Simulation summary

## HgIn4As4Se(11-20) surface (R3m, no. 160), 8.6 Å film
HISS results
calculated band gap: 1.74 eV

## GaI2 (C2), (100) surface, 16.5 Å film
PBEsol results
calculated band gap: 2.28 eV

## Ga3AlBAs5(010) surface (Cm, no. 8), 3.9 Å film
r2SCAN results
calculated band gap: 1.89 eV

## AcLaS4, (010) film, about 8 Å thick (on the ordered crystal's own axes)
HSE06 results
calculated band gap: 2.48 eV